First-principles data

the Σ3 (441)/(225)[1-10] asymmetric tilt grain boundary in fcc Ag by DFT-r2SCAN → shortest Ag–Ag interatomic distance 2.79 Å